{"formula": "amorphous InGaZnO4 surface with 6.9 OH groups per nm²", "case": "band of the Ga-O stretch of O bonded to Ga and Si (mixed with the Si-O stretch of O bonded to Ga and Si; 2 modes per cell) at the reacting site after the step O-H* + O-SiH2(NHtBu)* → (O)2SiH2* + tBuNH2 (earlier: SiH2(NHtBu)2 binds at O-H and loses NHtBu as tBuNH2), computational cell 1.2 nm² in area", "xc": "r²SCAN+rVV10", "remark": "one small patch, and a learned potential made the glass; the product may have lower forms", "average length of the bonds undergoing the stretching vibration [Å]": 1.801, "Cartesian harmonic force constant k coupling the two atoms along their bond [eV/Å²]": 17.3, "relative contribution of the named vibration to the band [%]": 60}
{"formula": "wurtzite AlN", "sg": "P63mc", "case": "C on N's site next to S on N's site, in its lowest form at each charge", "xc": "DFT-HSE06", "remark": "not checked against measurements", "P_min (q = 0), lowest principal value of the elastic dipole tensor P_ij (P > 0 for expansion) [eV]": 19.0, "P_2 (q = 0), elastic dipole tensor eigenvalue with P_1 ≤ P_2 ≤ P_3 (positive for expansion) [eV]": 22.3, "largest principal value of the elastic dipole tensor in charge state 0 (positive for lattice expansion) [eV]": 22.3}
{"formula": "theta-Al2O3", "case": "silicon at the aluminum position (SiAl), 4-coordinate Al site, mean Al–O bond length 1.77 Å, spin-only moments 0 μB (charge +1) and 1 μB (charge 0)", "xc": "HISS", "remark": "one charge is never the lowest (negative U); such values missed their lab check", "E(q = +1, R_eq of q = 0) − E(q = +1, R_eq of q = +1) [eV]": 2.86, "Huang-Rhys parameter for charge state +1, from the relaxed geometry of charge state 0": 45, "ħω_eff, charge state q = +1, along the +1/0 configuration coordinate [meV]": 61, "ħω_eff, charge state q = 0, along the +1/0 configuration coordinate [meV]": 66, "PL FWHM (0 K, hole capture, initial charge 0) [eV]": 1.02}
{"formula": "Pca2₁ Hf0.5Zr0.5O2 with an uncompensated oxygen-vacancy concentration of 1.56% of the O sublattice", "case": "Hf16Zr16O63 SQS (one configuration), (111) film strained biaxially by -2%, collective polarization reversal, o-t-o path", "xc": "DFT-r2SCAN", "remark": "the same calculation in r2SCAN+rVV10 missed its lab check; real films switch at far lower fields", "intrinsic coercive field for forward switching, from the steepest slope of the energy path [MV/cm]": 10.0, "intrinsic switching field from the maximum slope of the energy path, backward [MV/cm]": 11.2}